DFT results

Q: What does RPBE give for the (101) surface plane of SmNiSb2 in P4/nmm (remark: on (101), nearest to Ni and Sm)?
A: The Ea(CO(g) dissociative adsorption, RPBE) is 0.75 eV, the RPBE activation energy for CO* dissociation is 1.98 eV and the ETS for CO dissociation in RPBE is 0.75 eV.